Calculated properties

- In2WN4 (space group R-3), (4-3-11) surface: r2SCAN surface energy 1.46 J/m²
- GaZr3N2 (20-21) surface (space group P63/mmc): r2SCAN surface energy 1.73 J/m²
- CuHg2AlTe4 (space group I-4), (102) surface: r2SCAN+rVV10 surface energy 0.40 J/m²
- Sr2BiTaO6 (011) surface (space group P21/c): r2SCAN (remark: perhaps lowered by a distortion) surface energy 0.68 J/m²
- C14 PrOs2 (10-12) surface: r2SCAN+rVV10 surface energy 2.10 J/m²
- Zr6Pb3C4 (0001) surface (space group P-6m2): r2SCAN surface energy 0.36 J/m²
- Ta3ZnN (131) surface (space group Cmcm): r2SCAN surface energy 2.47 J/m²
- TaNb2Re3 (space group Pm), (011) surface: r2SCAN surface energy 3.00 J/m²
- Ag2HgGeS4 (100) surface (space group Pc): r2SCAN surface energy 0.33 J/m²
- La7IrO12 (21-31) surface (space group R-3): r2SCAN (remark: may be polar) surface energy 1.02 J/m²
- Hg2Zn2Se3S (102) surface (space group C2): r2SCAN+rVV10 surface energy 0.44 J/m²
- MgVOsIr (331) surface (space group F-43m): r2SCAN surface energy 2.88 J/m²
- Be3Se2S (space group Imm2), (010) surface: r2SCAN+rVV10 surface energy 0.70 J/m²
- ZnBeSnSiN4 (102) surface (space group I-4): r2SCAN (remark: may be polar) surface energy 2.19 J/m²
- Sc2Hf5S13 (space group R3), (0001) surface: r2SCAN+rVV10 surface energy 0.34 J/m²
- La23TcO24(O2)12 (010) surface (space group Pm): r2SCAN surface energy 0.64 J/m²